DFT results

Q: What does r²SCAN give for cubic Cu (copper) in Fm-3m (tensile axis [111], superimposed isotropic tension held at 2 GPa, remaining stresses relaxed, with the hydrostatically expanded crystal as the stress and strain reference)?
A: The length of the most stretched Cu–Cu bond at 0% tensile strain is 2.537 Å, the length of the most stretched Cu–Cu bond at 1% tensile strain is 2.552 Å, the length of the most stretched Cu–Cu bond at 2.5% tensile strain is 2.575 Å, the length of the most stretched Cu–Cu bond at 5% tensile strain is 2.614 Å, the length of the most stretched Cu–Cu bond at 7.5% tensile strain is 2.654 Å and the length of the most stretched Cu–Cu bond at 10% tensile strain is 2.695 Å.